YNi$_2$P$_2$ (I4/mmm), geometry optimized at the r²SCAN level / DFT (PBEsol) / product ρλ of resistivity and mean free path (constant mean free path, along a) 16.9 ×10⁻¹⁶ Ω m² / product ρλ of resistivity and mean free path (constant mean free path, along c) 12.5 ×10⁻¹⁶ Ω m² / product ρλ of resistivity and mean free path (constant mean free path, from the conductivity's mean over directions) 15.1 ×10⁻¹⁶ Ω m²
wurtzite gallium mononitride, fluorine on the nitrogen site, charge +1, spin 1/2, about Cs symmetry, nucleus: N with 4 Ga at 1.90 to 1.98 Å, 3.29 Å from the atom with the most spin / r2SCAN on HSE06 geometries (remark: this charge is never the stable one) / quadrupole coupling eQVzz/h of ¹⁴N 0.47 MHz / net spin on the atom (in its Voronoi cell) 0.015 electrons
anatase-phase TiO$_2$ in which 4 Sc and 4 Sb replace Ti atoms in a cell of 8 formula units, most stable ordering identified (I-4m2), optimized at zero stress / r2SCAN+rVV10 (remark: not checked against measurements) / mean bond length of Sb 1.981 Å / shortest bond of Sb 1.955 Å / effective coordination number of Sb 6 / largest displacement of Sb from its ideal site 0.00 Å / mean bond length of Sc 2.094 Å / shortest bond of Sc 2.058 Å
amorphous InGaZnO4 of low density (5.24 g/cm³), In atom (bonded to 6 O at 2.06 to 2.32 Å), defect-free, quenched sample 3 / HSE06 on r2SCAN geometries (remark: such values missed their lab check, which had only other elements; a learned potential made the glass) / quadrupole coupling C_Q of ¹¹⁵In -119 MHz
aluminum substituted for one silicon atom 2.6 Å beneath the silicon-terminated (011) surface of RhSi with the MnP-type structure, lattice constants ordered b < a < c / BEEF-vdW on rescaled rev-vdW-DF2 geometries (remark: the same calculation in rev-vdW-DF2 missed its lab check on pure metals) / substitution energy (Al taken from solid Al, Si returned to solid Si) 0.06 eV / segregation energy (from the like site 4.2 Å deep, negative if this site is favored) -0.13 eV
amorphous SiO2 with 4.1 OH per nm², reaction [C4H9O3P]H* + Mo(NtBu)2(NMe2)2 → [C4H9O3P]Mo(NtBu)2(NMe2)* + HNMe2 (Mo(NtBu)2(NMe2)2 = bis(tert-butylimido)bis(dimethylamido)molybdenum) at a full inhibitor layer of butylphosphonic acid (bound by BuPO3H2 + OH* → PC4H10O3* + H2O; 3.4 per nm²), less one molecule per cell,, 1.45 nm² cell, gas at 10 Pa / transition-state theory on r2SCAN+rVV10 (remark: not checked against measurements; a chelated product may be lower; a lower path may exist; from a constrained structure, not a true saddle; one patch of a glass that a learned potential made; the slab has a lower form; the top may be a constrained point on the way into the layer; with estimated vibrations) / log10 of the net rate per site in s⁻¹, ignoring competing reactions (150 °C) -2.0 / log10 of the net rate per site in s⁻¹, ignoring competing reactions (250 °C) -3.1 / log10 of the net rate per site in s⁻¹, ignoring competing reactions (350 °C) -3.9
the reaction CH3CH2CH3* → CH3CH2CH2* + H* on Ni-terminated δ-Ni2Si(100) (axes b < a < c) / RPBE//rev-vdW-DF2 / energy of the transition state relative to the gas-phase reactant 1.08 eV
Hf_S in free-standing monolayer 2H-MoS$_2$ / dielectric-dependent range-separated hybrid r2SCAN (remark: such values missed their lab check) / transition level above valence band (+1/0) 0.70 eV / transition level below conduction band (+1/0) 2.06 eV / transition level relative to the vacuum level (+1/0) -5.96 eV
hawleyite (cadmium monosulfide), arsenic on the sulfur site / DD-RSH-CAM (remark: this method missed its lab check on levels) / emission width at 300 K (electron capture at charge 0) 0.39 eV
gas-phase dissociation AlCl2(NEtMe)⁺ → AlCl(NEtMe)⁺ (rearranged) + Cl / ωB97M-V//ωB97X-D3(BJ) (remark: not checked against measurements) / dissociation energy at 0 K 3.38 eV
AlN(0001), with NH2 on three in four of the top Al atoms and NH3 on the rest, after replacing 9.0 NH2 per nm² by Br, 1.00 nm² cell / r2SCAN+rVV10 (remark: a rebuilt layer, which a real surface needn't reach; the polar slab has an unscreened field) / number of broken back bonds in the cell 3
gas-phase dissociative ionization e⁻ + GaPhCl2 → GaCl2 + Ph⁺ + 2 e⁻ / r2SCAN-D4//ωB97X-D3(BJ) (remark: not checked against measurements) / thermochemical threshold energy at 0 K 11.64 eV
freestanding Hf$_{0.5}$Zr$_{0.5}$O$_2$ membrane with (111) faces and 8 cation layers, derived from the polar oIII polymorph (Pca2_1), polar axis c, Hf and Zr in alternate planes, in-plane lattice relaxed, with areas as cut, bare / r2SCAN+rVV10 (remark: not checked against measurements) / mean bond length in cation layer 7 (counted from the polarization's positive face) 2.129 Å / mean bond length in cation layer 8 (counted from the polarization's positive face) 2.111 Å
amorphous In-Ga-Zn oxide (In:Ga:Zn = 3:1:1), Zn atom (bonded to 3 O; to 4 O without the defect; 2.63 Å from the defect) at an O vacancy holding one H (charge +1; as H on metal; the missing O was bonded to 2 In and 2 Zn; nearest metals Zn at 2.0 Å, In at 2.1 Å, In at 2.4 Å, Zn at 2.6 Å and Zn at 3.1 Å) / LAK on r2SCAN geometries (remark: such values missed their lab check; a learned potential made the glass) / quadrupole coupling C_Q of ⁶⁷Zn 53.4 MHz
aqueous cleavage of the Si-O bond of Si(OH)2-O in the ring Si(OH)2O(SiH2O)4 (a cluster model of SiO2) by water (helped by H3PO4), 3 extra explicit H2O, [etchant] = 1 M, associative alternative to the lowest pathway found / ωB97M-V/SMD//B3LYP-D4 (remark: this method missed its lab check) / Gibbs energy barrier at 25 °C (largest rise from the reactants or any minimum reached first) 91.1 kJ/mol
the gas-phase ligand exchange CuCl + AlH3 → CuH + AlH2Cl / CCSD(T)//ωB97X-D3(BJ) (remark: not checked against measurements) / reaction enthalpy at 298 K -45.0 kJ/mol
gas-phase dissociative ionization e⁻ + SiCl2(NEtMe) → SiCl(NEtMe) + Cl⁺ + 2 e⁻ / r2SCAN-D4//ωB97X-D3(BJ) (remark: not checked against measurements) / thermochemical threshold energy at 0 K 16.00 eV
perovskite compound NaTaO$_3$, single-domain P21/m film, (001) orientation, biaxial strain of +1%, a ≤ b in pseudocubic notation, fixed cell at 0 K / DFT-LDA (remark: the same calculation in r2SCAN+rVV10 missed its lab check; the soft mode is very sensitive to the pseudopotentials) / mean static permittivity 193 / static permittivity normal to the film 88.0 / static permittivity along a 215 / static permittivity along b 276 / static permittivity along c 88.4
the reaction CH3CO* → CH3C* + O* on Mo(110) / RPBE//rev-vdW-DF2 (remark: not checked against measurements) / reaction energy (each species adsorbed separately) -1.69 eV
diamond (carbon), substitutional boron, 1 × 10²⁰ cm⁻³ neutral defects, each with 1 unpaired spin / HSE06 (partly with r2SCAN force constants) + T-matrix and Boltzmann transport (remark: the same calculation in r2SCAN missed its lab check; leaves out scattering by the defect's spin or reorientation; the change in the bonds probably reaches beyond the atoms calculated; rough, as its electronic state depends on the k-points; the force constants are rough) / lattice thermal conductivity at 300 K (free paths limited by boundaries to 20 nm) 72.2 W/(m K) / lattice thermal conductivity at 300 K (free paths limited by boundaries to 100 nm) 247 W/(m K) / lattice thermal conductivity at 300 K (free paths limited by boundaries to 1000 nm) 714 W/(m K)
the reaction CH3N(CH)CH2CH2N(CH3)CH3* → CH3N(C)CH2CH2N(CH3)CH3* + H* on Al/Ni-terminated NiAl(110) / optB88-vdW//rev-vdW-DF2 (remark: not checked against measurements) / reaction energy (each species adsorbed separately) 0.05 eV
gas-phase reaction Hf(SiCl3)(NMe2)3 → Hf(NMe2)3 + SiCl3 / a collision-limit estimate on PBE0-D3(BJ) (remark: not checked against measurements) / log10 of an upper bound on the high-pressure rate constant in s⁻¹ (200 °C) -16.7 / log10 of an upper bound on the high-pressure rate constant in s⁻¹ (300 °C) -10.2 / log10 of an upper bound on the high-pressure rate constant in s⁻¹ (400 °C) -5.7
polar orthorhombic (Pca21) ZrO2 with Sm on 6.25% of the cation sites and compensating vacancies on 1.56% of the O sites, stress-free, one quasi-random Zr30Sm2O63 cell / r2SCAN+rVV10 / mean static permittivity (at fixed strain) 25.7 / static permittivity along the long axis a (at fixed strain) 21.5 / static permittivity along b (at fixed strain) 26.8 / static permittivity along the polar axis c (at fixed strain) 28.7
MgO (Fm-3m) / DFT (PBEsol) / on-site force constant of Mg (in any direction) 11.8 eV/Å²